First-principles data

compound & space group & method & result \\
\hline
Zn$_2$PdSr & R3m & r2SCAN & main component V$_{zz}$ of the EFG tensor at Sr -6.69 ×10²¹ V/m²; (V$_{xx}$ − V$_{yy}$)/V$_{zz}$ at the Sr site 0.00; magnitude of the Sr quadrupole coupling constant 49.4 MHz; highest NQR transition frequency for Sr 8.23 MHz; main component V$_{zz}$ of the EFG tensor at Pd 9.57 ×10²¹ V/m²; (V$_{xx}$ − V$_{yy}$)/V$_{zz}$ at the Pd site 0.00 \\
Y$_5$Te$_7$ & C2/m & r²SCAN+rVV10 & 4d-projected electron count per Y site in the occupied bands 1.9; 5s-projected electron count per Te site in the occupied bands 1.7; occupied Te 5s band center relative to the Fermi level -12.09 eV; 5p-projected electron count per Te site in the occupied bands 4.6; occupied Te 5p band center relative to the Fermi level -3.68 eV \\
Bi$_2$EuCa$_3$O & I4mm & r²SCAN+rVV10 & atomic volume 26.8 Å³ per atom \\
Cd$_3$Au$_2$Cs$_2$ & C2/m & r2SCAN & Au-5d N(E$_F$) per eV per Au atom 0.035; Cd-4d N(E$_F$) per eV per Cd atom 0.004 \\